Calculated properties

With HSE, we obtain for Ta2VTiO8 [No. 44] a bulk modulus of 196 GPa.